Computed values

Calculations on Sc3PtCuAgSn2Sb in P3m1 with r2SCAN yield an enthalpy of formation of -0.79 eV per atom. With LDA, we obtain for WNiP in P-62m an enthalpy of formation of -0.48 eV per atom.